* gaseous SbH2(iPr)⁻, doublet, anion of: dihydrido(isopropyl)antimony: ωB97X-D3(BJ) (remark: the ion is at best metastable) shortest central atom–ligand distance d(Sb–H) 1.733 angstrom, largest Sb–H separation between centre and ligand 1.825 angstrom, Sb–C distance (center to ligand) 2.371 angstrom, minimum C-Sb-H angle 82 °, maximum bond angle θ(C-Sb-H) 137 °, angle H-Sb-H 85 °
* gaseous SbH2(NHMe)⁻, doublet, anion of: dihydrido(methylamido)antimony: ωB97X-D3(BJ) (remark: the ion is at best metastable) shortest central atom–ligand distance d(Sb–H) 1.723 angstrom, largest Sb–H separation between centre and ligand 1.809 angstrom, Sb–N distance 2.265 angstrom, angle H-Sb-H 85 °, minimum H-Sb-N angle 81 °, maximum bond angle θ(H-Sb-N) 135 °